First-principles data

Task: estimate the BEEF-vdW result for Cu9In2Zr (No. 166).
Answer: DOS near EF (about ±0.4 eV) 0.448 states/eV per atom

Task: estimate the PBEsol result for a Br substitutional on O (site 1 of 3) in Ba2Fe3O8Y (No. 123) (with 12.5% bromine) (remark: not the ground state).
Answer: DOS near EF (about ±0.4 eV) 0.463 states/eV per atom, spin polarization around the Fermi energy -61.21 %, total magnetic moment per cell 10.9 μB and maximum atom-resolved spin moment 3.146 μB

Task: estimate the r2SCAN result for PdNb2S6 (C2/m).
Answer: DOS near EF (about ±0.4 eV) 0.131 states/eV per atom

Q: What does PBEsol give for C substituting for P in BaPt2P (I41/amd) (1 in 8)?
A: The DOS near EF (about ±0.4 eV) is 0.359 states/eV per atom.

Task: estimate the BEEF-vdW result for Pd substituting for Ni (next to 8 Cu and 2 Ni) in YNi3Cu9 (P-1) (1 in 6).
Answer: DOS near EF (about ±0.4 eV) 0.486 states/eV per atom

Task: estimate the WC result for CoCu3Se4 (No. 215).
Answer: DOS near EF (about ±0.4 eV) 0.795 states/eV per atom, spin polarization around the Fermi energy -2.30 %, maximum atom-resolved spin moment 1.273 μB, MAE (positive for easy axis) 0.000 meV atom⁻¹, MAE per unit volume (positive for easy-axis anisotropy) 0.000 MJ/m³ and μ_orb of the most magnetic element 0.114 μB

Q: What does rev-vdW-DF2 give for HfN8Sc2Zr5 (No. 139)?
A: The DOS near EF (about ±0.4 eV) is 0.305 states/eV per atom.

Q: What does BEEF-vdW give for Cd substituting for Cu in Cu2SnTe3 (Cm) (1 in 10)?
A: The DOS near EF (about ±0.4 eV) is 0.320 states/eV per atom.

Task: estimate the OFR2 result for Fe3Ga3HfIrRh2Ti2 (No. 8).
Answer: DOS near EF (about ±0.4 eV) 0.296 states/eV per atom

Task: estimate the AM05 result for a Pd substitutional on Pt (site 2 of 4) in Ca2HfP3Pt7 (No. 22) (site fraction 1/14).
Answer: DOS near EF (about ±0.4 eV) 0.339 states/eV per atom

Task: estimate the PBEsol result for Cr23C6 (Fm-3m).
Answer: DOS near EF (about ±0.4 eV) 0.837 states/eV per atom

Q: What does HSEsol give for an Al substitutional on Co in CoNb2Si2 (No. 12) (site fraction 1/6)?
A: The DOS near EF (about ±0.4 eV) is 0.338 states/eV per atom.

Q: What does r2SCAN give for a La substitutional on Ba in Ba6IrPt2 (No. 148) (site fraction 1/24)?
A: The DOS near EF (about ±0.4 eV) is 0.643 states/eV per atom.

Q: What does r2SCAN-L give for a neutral Al vacancy in NiGa2Al (P21/m) (24-atom cell)?
A: The DOS near EF (about ±0.4 eV) is 0.318 states/eV per atom.

Q: What does optPBE-vdW give for As4Ca2MnNi3 (No. 21)?
A: The DOS near EF (about ±0.4 eV) is 0.519 states/eV per atom, the spin polarization around the Fermi energy is 2.96 % and the maximum atom-resolved spin moment is 3.140 μB.

Task: estimate the OFR2 result for a neutral Al-site vacancy (site 2 of 2) in Al4Cu2NiRh (No. 38) (32 atoms/cell).
Answer: DOS near EF (about ±0.4 eV) 0.337 states/eV per atom

Q: What does r2SCAN+rVV10 give for an As substitutional on Se (site 2 of 5) in Se10Sn4Ta (No. 164) (site fraction 1/30)?
A: The DOS near EF (about ±0.4 eV) is 0.247 states/eV per atom.

Q: What does r2SCAN give for an Ag substitutional on Pd in BaPdSr3 (No. 221) (with 25% silver)?
A: The DOS near EF (about ±0.4 eV) is 0.845 states/eV per atom.

Q: What does OFR2 give for Al4IrPd3 (No. 146)?
A: The DOS near EF (about ±0.4 eV) is 0.385 states/eV per atom.

Task: estimate the LDA result for Cl substituting for S (site 2 of 2) in Y4AgSeS2 (P2/m) (1 in 8).
Answer: DOS near EF (about ±0.4 eV) 0.555 states/eV per atom

Q: What does r2SCAN give for AgF4Pd (No. 14) (remark: doubtful: a missing or small moment may come from starting with too little spin, or none)?
A: The DOS near EF (about ±0.4 eV) is 0.351 states/eV per atom.

Q: What does LDA give for Al2Hf3In2Ti (No. 107)?
A: The DOS near EF (about ±0.4 eV) is 0.708 states/eV per atom.

Q: What does SG4 give for Cu2HgSSnTe3 (No. 8)?
A: The DOS near EF (about ±0.4 eV) is 0.163 states/eV per atom.

Task: estimate the LDA result for a Ru substitutional on Rh in BNiRh2Sc (No. 123) (site fraction 1/12).
Answer: DOS near EF (about ±0.4 eV) 0.432 states/eV per atom

Q: What does r2SCAN+D4 give for SrMgAg (Pnma)?
A: The DOS near EF (about ±0.4 eV) is 0.548 states/eV per atom.

Task: estimate the optPBE-vdW result for a neutral Mg-site vacancy in Ag9Mg2Sr (No. 166) (48 atoms/cell).
Answer: DOS near EF (about ±0.4 eV) 0.337 states/eV per atom

Task: estimate the r2SCAN result for ordered Sn0.5Ge0.4375Si0.0625 (No. 1) (remark: doubtful).
Answer: DOS near EF (about ±0.4 eV) 0.097 states/eV per atom

Task: estimate the r2SCAN result for a neutral Fe-site vacancy in FePtSc2 (No. 225) (32 atoms/cell).
Answer: DOS near EF (about ±0.4 eV) 0.859 states/eV per atom, spin polarization around the Fermi energy -44.66 % and maximum atom-resolved spin moment 1.632 μB

Task: estimate the HSE06 result for DyOs2Si2 (No. 139).
Answer: DOS near EF (about ±0.4 eV) 0.795 states/eV per atom, spin polarization around the Fermi energy -46.58 % and maximum atom-resolved spin moment 4.814 μB

Q: What does HSEsol give for Ge2Ni5S8Sb (No. 111) (middle one of the dopant pairs)?
A: The DOS near EF (about ±0.4 eV) is 0.506 states/eV per atom.

Q: What does LDA give for AlFe9Ga2 (No. 164)?
A: The DOS near EF (about ±0.4 eV) is 0.837 states/eV per atom, the spin polarization around the Fermi energy is -19.54 % and the maximum atom-resolved spin moment is 2.268 μB.

Task: estimate the vdW-DF2 result for Cu3GaLa2 (No. 69).
Answer: DOS near EF (about ±0.4 eV) 0.858 states/eV per atom